Simulation summary

Task: estimate the HSE06 ΔSCF on r2SCAN geometries result for the metal atom (of those within 4 Å) whose 1s level changes most at an O vacancy (charge +2) in a-InGaZnO4 (remark: not checked against measurements; a learned potential made the glass; without the cell's charged background, about 0.2 eV higher per unit of positive charge; some sites include a lasting rearrangement of the glass).
Answer: Ga 2p XPS binding-energy shift from the element's average in the defect-free film (mean over 11 Ga-occupied sites) 0.54 eV, Ga 2p XPS binding-energy shift from the element's average in the defect-free film (lowest of 11 sites occupied by Ga) -0.11 eV, Ga 2p core-level binding energy shift relative to the Ga average in the defect-free film (maximum over 11 sites where the atom is Ga) 0.98 eV, In 3d XPS binding-energy shift from the element's average in the defect-free film (mean over 21 In-occupied sites) 0.46 eV, In 3d XPS binding-energy shift from the element's average in the defect-free film (lowest of 21 sites occupied by In) -0.15 eV and In 3d core-level binding energy shift relative to the In average in the defect-free film (maximum over 21 sites where the atom is In) 0.90 eV